Calculated properties

HSE06 run on Tl10Sr12O17 in No. 164 finished: average volume per atom = 20.0 Å3/atom
HSE06 run on BiMoO4Cl in No. 12 finished: computed direct band gap = 3.45 eV, computed electronic band gap Eg with SOC included = 2.29 eV
r2SCAN run on Ta6In3C4 in No. 160 finished: heat of formation = -0.53 eV/atom
r2SCAN run on ZnTaO3 in No. 2 finished: shear elastic modulus = 48 GPa, Young's modulus = 132 GPa